Mn6ZnHgCN [P4mm] (1 + 1 superlattice) was studied in PBE, where its calculated density equals 8.411 g/cm3, its avg. NN distance r_NN equals 2.112 Å, its a equals 3.987 Å, its c-axis length equals 7.719 Å, its mean nearest-neighbour (NN) distance of zinc for a coordination number of 12 equals 2.708 Å and its mean nearest-neighbour (NN) distance of mercury for a coordination number of 12 equals 2.875 Å.
Ba2AsPBr2 [P1] (1 + 1 superlattice) was studied in PBEsol, where its calculated density equals 4.616 g/cm3, its avg. NN distance r_NN equals 2.785 Å, its a equals 4.871 Å, its lattice parameter b equals 5.365 Å, its c-axis length equals 8.646 Å and its mean nearest-neighbour (NN) distance of arsenic for a coordination number of 2 equals 2.736 Å.
Within PBE, ZnMnSeS [P3m1] (4 + 4 superlattice) is found to have a calculated density of 4.176 g/cm3, an avg. NN distance r_NN of 2.439 Å, an a of 4.014 Å, a c-axis length of 26.38 Å, a mean nearest-neighbour (NN) distance of sulfur for a coordination number of 4 of 2.425 Å and a mean nearest-neighbour (NN) distance of selenium for a coordination number of 4 of 2.504 Å.
Within r2SCAN, PdPtGeSi [Pm] (2 + 2 superlattice) is found to have a calculated density of 10.67 g/cm3, an avg. NN distance r_NN of 2.447 Å, an a of 6.114 Å, a lattice parameter b of 3.605 Å, a c-axis length of 11.35 Å and a cell angle beta (conventional cell) of 90.02 degrees.